DFT results

When the N_i defect in 2H-aluminum nitride (Cs-symmetric defect, net charge -3) is calculated with PBEsol at r2SCAN's lattice, the bond length N-Al (the shortest at the defect) is 1.792 Å.